1. Cl2Cs2F2Ge in Pnma, (010) surface: r2SCAN+rVV10 ionization potential 5.66 eV
2. CaN2Sn2 in R-3m, (0001) surface: r2SCAN+rVV10 ionization potential 5.74 eV
3. AgAsSr in P63/mmc, (10-12) surface: r2SCAN+rVV10 ionization potential 3.40 eV
4. MoO11Sn4 in P-1, (100) surface: r2SCAN meta-GGA ionization potential 7.81 eV
5. ZnAlNOF6 in C2/m, (001) surface: r2SCAN+rVV10 ionization potential 7.62 eV
6. O5P2 in P41212, (100) surface: r2SCAN meta-GGA ionization potential 9.82 eV
7. Cd5STe4 in R3m, (11-20) surface: r2SCAN meta-GGA ionization potential 5.63 eV
8. GeHgRb2Te6Zn2 in C2/c, (001) surface: r2SCAN+rVV10 ionization potential 4.35 eV